First-principles data

| compound | space group | case | method | result |
|---|---|---|---|---|
| Fe2CoNi | Pmm2 | - | DFT (PBEsol) | density of states N(E) averaged over approximately EF ± 0.2 eV 0.926 states/eV per atom; ⟨vF⟩ 2.612 10⁵ m/s; spin polarization near the Fermi level -65.46 %; largest atomic spin magnetic moment 2.655 μ_B |
| InH₂F | P4/mmm | -1.5% (001) biaxial strain, out-of-plane dimension fixed | DFT (PBEsol) | density of states N(E) averaged over approximately EF ± 0.2 eV 0.066 states/eV per atom; total energy per atom referenced to zero strain 2.888 meV/atom; average in-plane normal stress (+ tensile, − compressive) -2.092 GPa |
| Cs3NbAl2B3 | P-62m | on the lattice of Cs3NbAl2C3 | DFT (PBEsol) | density of states N(E) averaged over approximately EF ± 0.2 eV 0.929 states/eV per atom |
| Ru₃Cu₃Al₂ | R3̄m | - | DFT (PBE) | density of states N(E) averaged over approximately EF ± 0.2 eV 0.721 states/eV per atom |